Calculated properties

* non-crystalline In–Ga–Zn oxide with [In]:[Ga]:[Zn] = 1:3:6, Ga atom (bonded to 4 O at 1.81 to 1.87 Å), quenched, defect-free, sample ID 4: LAK on r2SCAN geometries (remark: such values missed their lab check; a learned potential made the glass) nuclear quadrupole coupling constant C_Q of ⁷¹Ga 6.5 MHz